| Formula | Space group | Case | Method | CQ(¹¹B) [MHz] | Integrated spin magnetization in the atom's Voronoi volume [electrons] |
|---|---|---|---|---|---|
| h-BN | P6_3/mmc | (Al_B–B_N) defect complex, at the measured lattice, charge +3, spin 1/2, about Cs symmetry, nucleus: B with 3 N at 1.43 to 1.55 Å, 2.47 Å from the atom with the most spin | r2SCAN on HSE06 geometries | 3.60 | 0.024 |